crystal  case  functional  remark  electron affinity χ [eV]
SnSSe  sheet  DFT-PBE  -  5.14
WSeTe  2D form  hybrid DFT (HSE06)  doubtful  2.96
Sc$_{2}$Pb$_{2}$S$_{5}$  2D form  LAK  -  5.49
MgAl2H8  sheet  DFT (r2SCAN)  -  2.78
CuAlI4  sheet, -0.5% biaxial strain in its plane  PBE+D3(BJ)  -  4.23
WMoSe$_{4}$  2D form  DFT-PBEsol  -  5.02
HfZrTe2Se2  sheet, +0.8% biaxial strain in its plane  hybrid DFT (HSE06)  -  4.78
HfSeS  2D form  RPBE  -  4.84
Ge$_{4}$Te$_{3}$S  2D form, +0.8% biaxial strain in its plane  DFT-PBE  -  3.46
SnGeSe$_{2}$  2D form, +4.5% biaxial strain in its plane  rev-vdW-DF2  -  4.08
W$_{2}$S$_{3}$Se  2D form, -1% uniaxial strain in its plane, at right angles to a shortest lattice vector  optB88-vdW  doubtful  3.59
WMoS4  sheet, +2.25% biaxial strain in its plane  DFT (LDA)  -  4.53
CaH2O2  sheet  LDA+U  -  1.39
TiBr2  sheet, +2.4% uniaxial strain along a shortest lattice vector  PBEsol+SOC  -  4.20
CrCl3  sheet, +2% biaxial strain in its plane  DFT-PBEsol  -  4.91
thallous bromide  2D form, +0.8% biaxial strain in its plane  HSE06@PBE  -  2.31